{"formula": "AgCuF₆", "sg": "#148", "case": "absolute temperature 300 K", "xc": "r²SCAN", "third- to second-order force ratio F3/F2 in percent at classical thermal displacements": 20, "percent 4-phonon contribution to τ⁻¹ of heat-carrying phonons": 8, "coherence contribution to lattice thermal conductivity in percent": 3}
{"formula": "SrGeOS₂", "sg": "#19", "xc": "r²SCAN", "per-axis rms displacement of Sr atoms from equilibrium at 0 K [angstrom]": 0.048, "per-axis rms displacement of Ge atoms from equilibrium at 0 K [angstrom]": 0.040, "per-axis rms displacement of O atoms from equilibrium at 0 K [angstrom]": 0.060, "per-axis rms displacement of S atoms from equilibrium at 0 K [angstrom]": 0.059}